DFT results

Calculations on cobalt monoaluminide in Pm-3m (under uniaxial tension along [111], all other stress components relaxed) with DFT-r2SCAN (remark: run without spin, though a magnetic state lies lower at the highest stress) yield a volume change (at 1% tensile strain) of 0.6 %, a volume change (at 2.5% tensile strain) of 1.6 %, a volume change (at 5% tensile strain) of 3.2 %, a volume change (at 7.5% tensile strain) of 4.7 %, a volume change (at 10% tensile strain) of 6.2 % and a volume change (at 12.5% tensile strain) of 7.6 %. Calculations on a C atom (in C6H18N3Ti; bonded to 3 H and N; one of 6 alike) of the adsorbed product of the step N-H* + Ti(NMe2)4 → N-Ti(NMe2)3* + HNMe2 on β-Si3N4(0001) with 6.0 NH2 and 6.0 NH per nm² (coverage 0.67 per nm²) with r2SCAN ΔSCF on r2SCAN+rVV10 geometries (remark: its lab check passed, but had no case like this; the product may have lower forms) yield a core-level C 1s binding energy (from the vacuum level of the adsorbate-free surface, calibrated to one measured line) of 289.93 eV. With transition-state theory on HSE06-D3(BJ)//r2SCAN+rVV10, we obtain for the reaction O-H* + Mo(PhEt)2 → O-Mo(PhEt)(PhEt·H)* (Mo(PhEt)2 = bis(ethylbenzene)molybdenum) at a full inhibitor layer of trimethoxy(propyl)silane (bound by Si(nPr)(OMe)3 + H* → SiC5H13O2* + CH4O; 2.8 per nm²) on amorphous SiO2 surface with an OH density of 4.1 nm⁻² (surface cell area 1.45 nm², p = 10 Pa) (remark: not checked against measurements; an unconfirmed saddle; one patch of a glass that a learned potential made; the product can fall back, so it assumes a further step that takes 1 s; the slab has a lower form; with estimated vibrations) a log10 of the net rate per site in s⁻¹, ignoring competing reactions (150 °C) of -48.8, a log10 of the net rate per site in s⁻¹, ignoring competing reactions (250 °C) of -42.4 and a log10 of the net rate per site in s⁻¹, ignoring competing reactions (350 °C) of -38.1. Calculations on SiHCl2 adsorbed on Si-terminated C54 TiSi2(111) with 8.8 × 10¹⁴ atoms/cm² of predeposited Si (A = 1.36 nm²) with rev-vdW-DF2 (remark: this method missed its lab check on clean surfaces) yield a formation energy (against HCl(g), SiH4(g) and H2(g)) of -2.29 eV and a change in adsorption energy from the clean surface (positive if weaker) of 0.01 eV. Calculations on the gas-phase dissociation GaMe2(SiH3)⁻ → GaMe(SiH3) + CH3⁻ with ωB97M-V//ωB97X-D3(BJ) (remark: not checked against measurements) yield a dissociation energy at 0 K of 3.43 eV. With DFT-HSE06, we obtain for a Cd–vacancy defect pair (Cd_Ga–V_N) in wurtzite gallium(III) nitride in P63mc (μ_tot(q = +2) = 0 μB, μ_tot(q = +1) = 1 μB) (remark: one charge is never the lowest (negative U); such values missed their lab check) an emission width at 0 K (electron capture at charge +2) of 0.39 eV. With ωB97X-D3(BJ), we obtain for gaseous Mg(OH)(OiPr)⁻ (doublet, anion of: hydroxo(isopropoxo)magnesium) a Mg-O distance (center to ligand) of 1.884 Å and a O-Mg-O angle of 119 degrees. Calculations on a C atom (in C5H9N2, which has no bond to the surface; bonded to 3 H and N; one of 2 alike) of reacted 1,3-dimethylimidazol-2-ylidene (turned into C5H9N2 (with H from the slab, with no bond to the surface)) on (0001) face of SiC (4H polytype) bearing one OH per uppermost Si atom (surface coverage 1.02 nm⁻²) with r2SCAN ΔSCF on r2SCAN+rVV10 geometries (remark: not checked against measurements; an idealized termination; other products may be lower) yield a core-level C 1s binding-energy shift (relative to C bonded to 3 H and N in gaseous IMe) of 0.56 eV, an initial-state part of the C 1s shift (relative to C bonded to 3 H and N in gaseous IMe) of 1.65 eV and a final-state (screening) part of the C 1s shift (relative to C bonded to 3 H and N in gaseous IMe) of -1.09 eV. Calculations on an S atom (bonded to 3 Cu of the surface) of reacted COS (split into CO (on Cu) and S (on Cu)) on bare Cu(111) (coverage 1.14 per nm²) with r2SCAN on r2SCAN+rVV10 geometries (remark: other products may be lower) yield a Bader charge of S (ground state) of -0.59 e, a Bader charge of S (with the core hole, counting its charge) of -0.52 e and an adsorbate's gain of Bader electrons with the core hole (which overstates the charge transfer) of 0.94. Calculations on the etch step (*Si)2GeCl2 + Cl2(g) → (*Si)GeCl3 + *SiCl (Cl2 breaking the Ge-Si back bond; once the site has reacted with 1 Cl2; Ge in place of the reacting Si atom) on Si(100)-(2×1), with one Cl on each dimer atom (1.18 nm² cell) with transition-state theory on HSE06-D3(BJ)//r2SCAN+rVV10 with a CCSD(T) cluster correction (remark: r2SCAN+rVV10 missed its lab check on barriers; a lower path may exist; includes the strain of a crowded layer) yield a log10 of the rate of crossing the barrier in s⁻¹ (from the gas at 1 Torr, per free site, 25 °C) of -10.7, a log10 of the rate of crossing the barrier in s⁻¹ (from the gas at 1 Torr, per free site, 250 °C) of -5.1, a log10 of the rate of crossing the barrier in s⁻¹ (from the gas at 1 Torr, per free site, 600 °C) of -2.1, a log10 of the rate constant of crossing the barrier in s⁻¹ (from the adsorbed state, 25 °C) of -3.5 and a log10 of the rate constant of crossing the barrier in s⁻¹ (from the adsorbed state, 250 °C) of 2.9. With PBEsol + transition-state theory with r2SCAN vibrations, we obtain for titanium monosilicide in Pnma (at stoichiometry) (remark: the same calculation in r2SCAN missed its lab check on diffusion in compounds; leaves out a mechanism that could be faster; a lower path may exist) a Arrhenius activation energy at 300 °C of the net-transport (not tracer) diffusivity of whole formula units (along c) of 5.86 eV, a log10 of the net-transport (not tracer) diffusivity of whole formula units in cm²/s at 100 °C (along c) of -77.7, a log10 of the net-transport (not tracer) diffusivity of whole formula units in cm²/s at 300 °C (along c) of -50.0 and a log10 of the net-transport (not tracer) diffusivity of whole formula units in cm²/s at 400 °C (along c) of -42.4. With transition-state theory on HSE06-D3(BJ)//r2SCAN+rVV10, we obtain for (cyclopentadienyl)tris(dimethylamido)hafnium adsorbed on a full inhibitor layer of trimethoxy(propyl)silane (bound by Si(nPr)(OMe)3 + H* → SiC5H13O2* + CH4O; 2.5 per nm²), less one molecule per cell, on amorphous HfO2 surface with an OH density of 6.7 nm⁻² (supercell area of 1.19 nm²) (remark: not checked against measurements; one patch of a glass that a learned potential made; with estimated vibrations) a Arrhenius activation energy of molecular desorption (250 °C) of 1.02 eV, a log10 of the rate constant of molecular desorption in s⁻¹ (150 °C) of 6.9, a log10 of the rate constant of molecular desorption in s⁻¹ (250 °C) of 9.3 and a log10 of the rate constant of molecular desorption in s⁻¹ (350 °C) of 10.8. Calculations on gaseous n-C4H10 (name: butane) with B2GP-PLYP-D3(BJ)//ωB97X-D3(BJ) yield an adiabatic ionization energy of 10.15 eV. With r2SCAN+rVV10, we obtain for GaMe3 adsorbed on TiN(111), with a full layer of O in the places of the next N (molecularly adsorbed at 1.08 per nm²) (remark: an idealized termination; at best metastable, as a reacted form is lower in r2SCAN+rVV10) a net Bader charge on the adsorbate of 0.03 e and a work function change on adsorption of 0.17 eV. Calculations on iPrOH adsorbed on a free monolayer of MoS2, with one top S in 16 missing (molecularly adsorbed at 0.72 per nm²) with rev-vdW-DF2//r2SCAN+rVV10 (remark: not checked against measurements) yield an adsorption energy (negative if bound) of -0.38 eV. With PBE0-D3(BJ), we obtain for gaseous VCl3(OH) a dipole moment of 1.94 D, a HOMO energy of -7.87 eV, a computed HOMO-LUMO gap of 3.60 eV, a zero-point energy of 45.5 kJ/mol, a standard entropy at 298 K of 378 J/(mol K) and a harmonic wavenumber of the strongest infrared band of 491 cm-1.